DFT results

Formula; Method; Result
Ge adsorbed on free-standing single-layer 2H-WSe2; dielectric-dependent range-separated hybrid r²SCAN; "ground-state charge for electron chemical potential at midgap 0.00 e; highest stable charge state 2 e; most negative thermodynamically stable charge 0.00 e"
Mo on Se's site in free-standing monolayer MoSSe (Janus 2H); HSE06; "ground-state charge for electron chemical potential at midgap 0.00 e; highest stable charge state 1 e; most negative thermodynamically stable charge -1 e"
adatom of O on free-standing monolayer WS2 (2H) under 2% biaxial compression; HSE06; "ground-state charge for electron chemical potential at midgap 0.00 e; one and only stable charge state 0.00 e"
F_Se point defect in suspended monolayer 1T-HfSe2; dielectric-dependent range-separated hybrid r²SCAN; "ground-state charge for electron chemical potential at midgap 1 e; highest stable charge state 1 e; most negative thermodynamically stable charge 0.00 e"
single S-for-Mo substitution in a freestanding 2H-MoS2 monolayer strained in plane to εxx = εyy = +4%; rev-vdW-DF2; ground-state charge for electron chemical potential at midgap 0.00 e
Se-site Sb in free-standing 2H-MoSe2 single layer; r²SCAN+rVV10; ground-state charge for electron chemical potential at midgap -1 e
O adsorbed on free-standing single-layer 2H-MoTe2; rev-vdW-DF2; ground-state charge for electron chemical potential at midgap 0.00 e
Si on an outer site of N in free-standing monolayer MoSi2N4; rev-vdW-DF2; ground-state charge for electron chemical potential at midgap -1 e
Se on Pd's site in free-standing monolayer PdSe2 (pentagonal); dielectric-dependent range-separated hybrid r²SCAN; "ground-state charge for electron chemical potential at midgap 0.00 e; highest stable charge state 1 e; most negative thermodynamically stable charge -1 e"
Ni_Hf point defect in suspended monolayer 1T-HfS2; rev-vdW-DF2; ground-state charge for electron chemical potential at midgap 0.00 e
O on an outer site of S in free-standing monolayer TiS3; HSE06; "ground-state charge for electron chemical potential at midgap 0.00 e; one and only stable charge state 0.00 e"
vanadium on B's site in free-standing monolayer h-BN; r²SCAN+rVV10; ground-state charge for electron chemical potential at midgap 0.00 e